Simulation summary

Q: What does hybrid DFT (HSE06) give for Ba4H4At3Cl (I4mm)?
A: The calculated VBM–CBM gap is 3.91 eV.